{"compound": "Rb2Mg2PAs", "space_group": "P4mm", "method": "LAK", "enthalpy of formation [eV atom⁻¹]": -0.75}
{"compound": "ordered Ga0.5Al0.5N", "space_group": "P3m1", "system": "in the InAlN2 lattice", "method": "rSCAN", "electron effective mass m* [m0]": 0.18}
{"compound": "blue gold (AuIn2)", "system": "+0.75% axial strain in the [110] direction", "method": "SOGGA11", "mean density of states in a window of roughly ±0.2 eV centred on E_F [states/eV per atom]": 0.332, "average v_F [10⁵ m/s]": 11.98, "strain energy [meV/atom]": 0.138, "uniaxial tensile stress (negative in compression) [GPa]": 0.395}
{"compound": "Ca2LaInN", "space_group": "P4/mmm", "method": "r²SCAN+SOC", "computed VBM–CBM gap [eV]": 0.00}
{"compound": "Li3SbSe4", "space_group": "P-43m", "method": "GGA-PBEsol", "remark": "without LO-TO splitting", "maximum zone-center phonon frequency (no LO-TO splitting) [1/cm]": 367}
{"compound": "HfCo3B", "space_group": "Pm-3m", "method": "RPA@PBEsol", "remark": "doubtful: it includes the strain energy of another functional's geometry", "enthalpy of formation [eV atom⁻¹]": -0.32}
{"compound": "Hg2SnGeAs4", "space_group": "I-42m", "method": "r²SCAN+SOC", "computed VBM–CBM gap [eV]": 0.00}
{"compound": "Hf3CN2", "space_group": "Immm", "system": "in the Hf3BN2 lattice", "method": "PET-OMAD-S (machine-learned potential)", "remark": "without LO-TO splitting", "maximum zone-center phonon frequency (no LO-TO splitting) [1/cm]": 596}
{"compound": "delta-WN", "space_group": "P-6m2", "system": "+5.4% shear deformation between [1-100] and [11-20]", "method": "HSE06 hybrid DFT", "computed VBM–CBM gap [eV]": 0.00}
{"compound": "Ca2CdZnSe4", "space_group": "Amm2", "method": "GGA-PBEsol", "electron effective mass m* [m0]": 0.19}
{"compound": "AgScS2", "space_group": "P-4m2", "method": "HSE06 hybrid DFT", "enthalpy of formation [eV atom⁻¹]": -1.27}
{"compound": "InB3N3P", "space_group": "R3m", "method": "r2SCAN meta-GGA", "remark": "without LO-TO splitting", "maximum zone-center phonon frequency (no LO-TO splitting) [1/cm]": 1246}
{"compound": "InGa5Sb6", "space_group": "R3", "method": "r2SCAN meta-GGA", "enthalpy of formation [eV atom⁻¹]": -0.21}
{"compound": "CsRbK2Au2P2", "space_group": "Pm", "method": "MS2", "volume [Å3/atom]": 30.3}
{"compound": "RhCu2Al", "space_group": "F-43m", "method": "PET-OMat-S (machine-learned potential)", "elastic stiffness constant C11 [GPa]": 155.1, "elastic stiffness constant C12 [GPa]": 164.7, "elastic stiffness constant C44 [GPa]": 95.49}
{"compound": "Zn2STe", "space_group": "I-42d", "method": "GGA-PBEsol", "static k value": 10.7}
{"compound": "Mg3Hf3NiPd5", "space_group": "Cmm2", "method": "SOGGA", "enthalpy of formation [eV atom⁻¹]": -0.62}
{"compound": "Pd", "system": "ε_biax = +0.75% in the (111) plane", "experiment": "unstrained Pd (Fm-3m): resistivity 10.73 μΩ cm (polycrystal, 298 K), resistivity 11 μΩ cm (293 K)", "method": "r2SCAN meta-GGA", "phonon-limited basal-plane resistivity at 300 K [μΩ·cm]": 9.960, "phonon-limited electrical resistivity ρ_c at 300 K [μΩ·cm]": 9.556, "electron-phonon coupling constant λ": 0.398, "electronic mean free path at T = 300 K [nm]": 7.546}
{"compound": "ordered InTe0.25S0.75", "space_group": "Pm", "method": "GGA-PBEsol", "average distance d_avg from S to the 3 nearest atoms [Å]": 2.569, "average distance d_avg from Te to the 3 nearest atoms [Å]": 2.859}
{"compound": "NaCd2InSe3S", "space_group": "Cm", "method": "GGA-PBEsol", "remark": "doubtful", "one-third of the trace of the high-frequency dielectric tensor": 6.340, "directionally averaged long-wavelength refractive index": 2.518}
{"compound": "YAuSTe", "space_group": "R-3m", "method": "BEEF-vdW", "enthalpy of formation [eV atom⁻¹]": -1.10}
{"compound": "CdSnTeO6", "space_group": "P312", "method": "BEEF-vdW", "elastic stiffness constant C13 [GPa]": 51.97, "elastic stiffness constant C33 [GPa]": 110.5, "elastic stiffness constant C44 [GPa]": 28.63, "ν_VRH": 0.313, "longitudinal wave velocity of the polycrystalline aggregate [km s⁻¹]": 5.066, "transverse acoustic velocity v_T in polycrystalline form [km s⁻¹]": 2.644}
{"compound": "La4NiGa3", "space_group": "Pmm2", "method": "PET-OMat-S (machine-learned potential)", "remark": "without LO-TO splitting", "maximum zone-center phonon frequency (no LO-TO splitting) [1/cm]": 199}
{"compound": "ZrGeO4", "space_group": "Cmmm", "system": "+3% biaxial strain in the (001) plane", "method": "GGA-PBEsol", "static k value": 30.5}